Simulation summary

## Ti₃AlN (R-3m, #166)
PET-OMat-S (machine-learned potential) results
atomic volume: 14.1 Å³/atom

## MnAu₁₂Ag₃ (P4/mmm, #123)
DFT-PBEsol results
remark: doubtful
DOS near E_F (about ±0.4 eV): 0.346 states/eV per atom

## AlBr₄ (P-1, #2), neutral lithium in an interstitial position (Liᵢ), 30-atom cell
r2SCAN+D3(BJ) results
net μ_spin per cell: 1 μB
largest on-site spin moment: 0.382 μB

## CsAu₂F₇(001) surface (C2/c, #15), 12.6 Å film
DFT-PBEsol results
electron affinity (EA): 5.83 eV

## TlSnBr₃ (Cmcm, #63), chlorine-on-bromine substitution (ClBr) (4-fold site), 1 in 18
DFT-HSE06 results
remark: doubtful: it includes the strain energy of another functional's geometry
ΔE_sub: -0.28 eV

## ringwoodite (magnesium orthosilicate), selenium-on-oxygen substitution (SeO), 1 in 16
DFT-HSE06 results
theoretical maximum bandgap in the neighbourhood of the Fermi energy: 3.625 eV
theoretical energy separation between the highest filled and lowest empty states: 3.625 eV
experiment: undoped Mg2SiO4 (forsterite, Pnma): optical gap = 7.5 eV (single crystal, onset of absorption, possibly excitonic, band gap may be higher, optical transmission)

## Mg14CuAl (P-6m2), neutral Mg vacancy (next to 12 Mg), 48-atom cell
AM05 results
DOS near E_F (about ±0.4 eV): 0.367 states/eV per atom

## W₂ReMoS₆Se₂, 2D slab
BLYP results
remark: doubtful
work function Φ: 4.15 eV

## CsIBr (Cm)
DFT-HSE06 results
theoretical bandgap energy: 2.82 eV

## SrAg₃Ga (I4mm, #107), neutral gallium self-interstitial (Gaᵢ), 25-atom cell
DFT-r2SCAN results
maximum host-atom displacement: 2.472 Å

## zinc telluride (ZnTe) (Pmmn, #59), (010) face, 6.6 Å film
PBEsol+D3(BJ) results
remark: doubtful: it includes the strain energy of another functional's geometry
surface formation energy: 0.39 J m⁻²
experiment: ZnTe (F-43m): surface energy = 0.56 J/m² ((110) face, fracture energy, fracture experiments)

## ordered Mg₁.₅Zn₀.₅AgF₅ (Cm, #8)
DFT-PBEsol results
E_form: -2.59 eV/atom

## PtNi₃Si₄(010) surface (P2₁/m, #11), 8.5 Å film
r2SCAN+rVV10 results
work function Φ: 4.85 eV

## Cr₅NiS₈(100) surface (P-1, #2), 10.1 Å film
DFT-PBEsol results
remark: not the ground state
theoretical bandgap energy: 0.00 eV

## hexagonal InGaO₃, gadolinium-on-indium substitution (GdIn), 1 in 6
DFT-PBEsol results
ΔE_sub: -4.36 eV

## YPtZnAl2 (I4mm), neutral Al-on-Pt antisite, 25-atom cell
DFT-r2SCAN results
DOS near E_F (about ±0.4 eV): 0.397 states/eV per atom

## PtPd2Ag3 (P-3m1), neutral Pt-on-Ag antisite, 36-atom cell, from the pure elements
r2SCAN-L results
remark: doubtful: it includes the strain energy of another functional's geometry
E_f: 0.11 eV

## SrScPd₂Al (I-4m2, #119)
vdW-DF results
DOS near E_F (about ±0.2 eV): 0.697 states/eV per atom

## CaCu₁₂ (C2/m, #12), neutral copper monovacancy (VCu) (site 2 of 3), 26-atom cell
DFT-PBEsol results
DOS near E_F (about ±0.4 eV): 0.312 states/eV per atom

## NaCl-type tin telluride, sulfur-on-tellurium substitution (STe), 6.25% S
DFT-r2SCAN results
remark: doubtful: the cells may differ in a second way, such as a distortion that only some of them made, so their differences needn't come from the stated change
theoretical energy separation between the highest filled and lowest empty states: 0.204 eV

## La2Cr2CSi2 (I4/mmm)
r2SCAN+rVV10 results
atomic volume: 18.4 Å³/atom

## Ti4SnBiN2 (P-6m2), neutral N vacancy, 32-atom cell
MVS results
DOS near E_F (about ±0.4 eV): 0.639 states/eV per atom

## Ag₂ZnSiTe₄ (I-42m, #121), gallium-on-silicon substitution (GaSi), 1 in 5
r2SCAN+SOC results
theoretical maximum bandgap in the neighbourhood of the Fermi energy: 0.299 eV
theoretical energy separation between the highest filled and lowest empty states: 0.000 eV

## Sr2Cu2HfSe5 (C2/m), (010) surface, 8.0 Å film
DFT-r2SCAN results
average nearest-neighbor distance ⟨d_NN⟩: 2.538 Å
extent of the slab's atomic coordinates along the surface normal: 7.293 Å
separation of the closest pair of atoms: 2.340 Å

## indium bismuthide (InBi) (Pmmn, #59), (010) face, 16.9 Å film
DFT (LDA) results
DOS near E_F (about ±0.2 eV): 0.462 states/eV per atom

## Nb₂Cr₃Mo (R-3m, #166)
rSCAN results
DOS near E_F (about ±0.4 eV): 1.076 states/eV per atom

## TiVMo₂N₄(11-20) surface (P3m1, #156), 7.0 Å film
EV93 results
work function Φ: 3.24 eV

## La2IrPd (P21/m)
DFT-PBEsol results
separation of the closest pair of atoms: 2.928 Å

## MgZnSiO₄ (Pmc2₁, #26), copper-on-magnesium substitution (CuMg), 1 in 4
DFT-HSE06 results
remark: doubtful: it includes the strain energy of another functional's geometry
ΔE_sub: 4.56 eV

## Zr3Co8In (P3m1)
DFT-HSE06 results
DOS near E_F (about ±0.4 eV): 0.416 states/eV per atom
spin polarisation in the vicinity of the Fermi level: 1.86 %
largest on-site spin moment: 2.070 μB

## CaNi4O8 (R-3m), Si substituting for Ni (site 2 of 2), 1 in 8
BEEF-vdW results
DOS near E_F (about ±0.4 eV): 0.517 states/eV per atom
spin polarisation in the vicinity of the Fermi level: 37.72 %
net μ_spin per cell: 3.805 μB
largest on-site spin moment: 1.378 μB

## InSbSe₂(10-10) surface (R-3m, #166), 12.0 Å film
DFT-HSE06 results
electron affinity (EA): 4.13 eV